Task: estimate the HSE12 result for a (10-10) film of Mg3Y2Au4 (about 8 Å thick (on the ordered crystal's own axes), with Ag for the outermost Au).
Answer: work function 3.3 eV